HSE06 predicts that an ordinary bond between two Si atoms near the boundary between SiO2 and Si0.5Ge0.5(001) epitaxially strained to Si (1.6 Å into the Si0.5Ge0.5 from interface 1, at a site bonded to 1 Ge + 1 O + 2 Si) (remark: one site in one model) has a shortest distance across the site, Si-Si (charge state +1) of 2.69 Å.
HSE06 gives a regular Si-Si bond near the interface of SiO2 on Si(001) under 1.5% biaxial compression (1.6 Å into the Si from interface 1, at a site bonded to 1 O + 3 Si) (remark: one site in one model) a shortest distance across the site, Si-Si (charge state 0) of 2.33 Å.